Computed values

Within LAK on r2SCAN geometries, an O atom (neighbours Ga at 1.81 Å (which has 3 O), Zn at 1.97 Å (4 O), Zn at 1.99 Å (4 O); 2.62 Å from the defect) at an O vacancy (charge +1; the missing O was bonded to 2 Ga and 1 Zn; nearest metals Ga at 1.8 Å, Ga at 1.8 Å, Zn at 2.2 Å, Ga at 3.2 Å and In at 3.4 Å) in a-InGaZnO4 (low density, 5.24 g/cc) (remark: a learned potential made the glass; this form is never the stable one in HSE06) is found to have a s contribution to the local spin moment in the PAW sphere of 0.007 electrons and a p-orbital spin population in the atom's PAW sphere of 0.069 electrons.